DFT results

compound, space group, case, theory, result, lab value
orthorhombic BaBe4O5, #42, -, r2SCAN, magnetization M 0.00 μB/atom, -
Ca2Sn2GeTe5, R-3m, -, r2SCAN, E_f -0.84 eV atom⁻¹, -
orthorhombic LiCaN, #62, -, r²SCAN+rVV10, magnetization M 0.00 μB/atom, -
Cs4ZnSbCl3, Pmn21, -, "a calculation of effective masses (r²SCAN on HSE06's structure, without spin-orbit coupling)", minimum eigenvalue of the hole effective-mass tensor 0.12 mₑ; energy separation to the next band at the valence band maximum 0.59 eV; smallest splitting between the lowest and next conduction bands near the conduction band minimum 0.22 eV; minimum energy spacing between the highest and second-highest valence bands near the band edge 0.51 eV; magnitude of the exchange splitting of the conduction band edge 0.00 eV; energy separation between the VBM and the opposite-spin valence band edge 0.00 eV, -
orthorhombic LiTlCdO3, #44, -, r2SCAN, magnetization M 0.00 μB/atom, -
orthorhombic Pb2IBr2Cl, #31, -, HSE06, calculated Eg 3.53 eV, -
β-ZnMoO4, -, -, LDA, calculated Eg 2.13 eV, band gap = 3.22 eV (wolframite)
Rb3SbTe3, R3m, temperature: 300, Boltzmann equation in PET-MAD (on a structure that the potential relaxed and DFT didn't), "mean lattice thermal conductivity κL at 300 K (BTE, machine learning potential) 0.40 W m⁻¹ K⁻¹; phonon thermal conductivity in the direction of highest conductivity at 300 K from Boltzmann transport calculations with an ML potential 0.50 W m⁻¹ K⁻¹; min. principal κL (300 K, BTE, MLIP) 0.30 W m⁻¹ K⁻¹; max/min LTC anisotropy at 300 K (MLIP-BTE) 1.73; MLIP-BTE average κ_lat at 300 K with no isotope scattering 0.40 W m⁻¹ K⁻¹; mean relative phonon linewidth at 300 K (BTE, machine-learning potential) 4.6 %", -